Computed values

PW6B95-D3(BJ)//ωB97X-D3(BJ) run on silyl-transfer reaction CuI + SiHCl3 → Cu(SiCl3) + HI in the gas phase (remark: not checked against measurements; the saddle lies below the separated products) finished: activation enthalpy at 298 K (from separated reactants, singlet path) = 73.7 kJ/mol
DFT-LDA run on zb-AlN:Nd with Nd on 4.17% of cation sites, no applied stress, one SQS realization with cell contents Al46Nd2N48 (remark: not checked against measurements) finished: energy relative to the wurtzite phase = 50.6 meV per formula unit
harmonic transition-state theory on RPBE//rev-vdW-DF2 run on O abstraction from N2O* forming N2* and O* on Rh(111) functionalized with 1.9 acac per nm², 1.57 nm² cell, acac: acetylacetonate finished: log10 of the backward rate constant in s⁻¹ (300 °C, per site at unit coverages) = -10.1, log10 of the reaction probability per collision from the gas (300 °C, if the layer doesn't block it) = -7.6
HSE06-D3(BJ)//r²SCAN+rVV10 run on amorphous SiO2 with a free OH density of 1.4 nm⁻², etch step (*O)Si(OH)3 + H2O(g) + H2O(g) → *OH + H2O(g) + Si(OH)4(g) (H2O breaking the last Si-O back bond, with a second H2O as the proton's relay; once the site has reacted with 2 H2O), Si site with initial Si-O bond lengths of 1.62, 1.62, 1.63 and 1.64 Å, cleavage of the 1.64 Å bond, 1.45 nm² surface cell (remark: not checked against measurements; one patch of a glass that a learned potential made; one site of one small amorphous model; the surface is metastable, as it has a lower form) finished: co-adsorption energy of both molecules before reaction (negative if bound) = -1.16 eV, reaction energy (from the separated reactants to the separated products) = 0.93 eV, reaction energy (from the separated reactants to the adsorbed products, before desorption) = -0.79 eV, desorption energy of both gaseous products = 1.72 eV
DFT (PBEsol) run on Ag diffusion along the Σ5 (310)[001] symmetric tilt grain boundary in bcc Mo (remark: the same calculation in r2SCAN missed its lab check) finished: migration barrier of the Ag interstitial or interstitialcy (along [001]) = 0.66 eV, migration barrier of the Ag interstitial or interstitialcy (along [1-30]) = 0.83 eV
binary-encounter-Bethe (BEB) theory on G0W0 levels//ωB97X-D3(BJ) run on gaseous Te(SiMe3), name: (trimethylsilyl)tellurium (remark: this method missed its lab check) finished: peak total electron-impact ionization cross section = 19.2 Å²
DFT (r2SCAN) run on ditantalum nitride (space group P-31m), Ar bound to the Ta vacancy, Ar adjacent to 4 N and 5 Ta finished: shortest Ar-N distance = 2.46 Å, shortest Ar-Ta distance = 2.60 Å, distance of Ar from the nearest ideal Ta site (a vacated one) = 0.74 Å
hybrid DFT (HSE06) run on interfacial N dangling bond backed by three Ga, with F added, in SiO2 on the polar faces of GaN, 1.1 Å deep in GaN, interface 2, N-face (000-1) GaN/SiO2 (remark: one site in one model; the passivant doesn't stay bonded at the defect; the defect moves or rebonds away from this site) finished: net spin moment (charge state -2) = 0.00 μB, length of the F atom's shortest bond, to Si (charge state -2) = 1.729 Å, intrinsic atomic orbital (IAO) charge of the F atom (charge state -2) = -0.54 e
DFT (PBEsol) run on individual indium atom adsorbed on TiN(111) with a full fluorine adlayer continuing the nitrogen sublattice, adsorbed without reacting with the surface (remark: the same calculation in r2SCAN+rVV10 missed its lab check; an idealized termination) finished: binding energy against the free atom (positive if bound) = 0.92 eV
hybrid DFT (HSE06) run on Al2O3 on Al0.25Ga0.75N(0001), N atom (bonded to 3 Al at 1.81 to 1.82 Å; 0.0 Å from the defect's centre; 1.3 Å into the Al0.25Ga0.75N from the interface at the N face (000-1) of Al0.25Ga0.75N) at an N dangling bond (backed by three Al) (charge -1; 1.3 Å into the Al0.25Ga0.75N from the interface at the N face (000-1) of Al0.25Ga0.75N) in a stack (remark: one small model of the interface; the glass has partly ordered) finished: intrinsic-atomic-orbital (IAO) charge of N (ground state) = -1.12 e
HSE06 on r²SCAN+rVV10 geometries run on slab model of the orthorhombic Pca21 HfO2 (101) surface (free-standing, 8 cation layers), 36 Å² surface cell with 1 O chemisorbed on each side in a peroxide configuration, polar along [001] (remark: not checked against measurements; includes the effect of the field from its faces' net charge; the bare film is only metastable; it may have no barrier to the lower form; only metastable) finished: energy change from the bare film (per O added as a peroxide, taking up O2, negative if favorable) = -0.206 eV
LAK with a full core hole on r²SCAN geometries run on amorphous In-Ga-Zn oxide (In:Ga:Zn = 1:2:1), O atom (neighbours Ga at 1.84 Å (which has 4 O), Zn at 1.91 Å (4 O), In at 2.15 Å (5 O)), defect-free, quenched sample 6, 1 eV broadening, energy scale calibrated to ZnO's measured peak (remark: such values missed their lab check; a learned potential made the glass) finished: onset of the O K-edge absorption (where the cross-section reaches 0.25 Mb) = 531.90 eV, centroid of the O K-edge absorption (over 528 to 548 eV) = 538.28 eV, peak energy of the O K-edge absorption (1st of 4 peaks) = 533.8 eV, peak energy of the O K-edge absorption (2nd of 4 peaks) = 536.1 eV, peak energy of the O K-edge absorption (3rd of 4 peaks) = 542.0 eV, peak energy of the O K-edge absorption (4th of 4 peaks) = 545.2 eV